P3N3Br6 (Cm) by r2SCAN+D4 → magnetic moment 0.00 μB/atom